Simulation summary

| formula | space group | case | functional | remark | surface energy [J/m²] |
|---|---|---|---|---|---|
| VRb2Cl3F(100) | Immm | 10.5 Å thick film | HSE06 | not the ground state | 0.3 |
| GaAg8(110) | I4/mmm | 12.1 Å thick film | SevenNet-l3i5 (machine-learned potential) | - | 0.9 |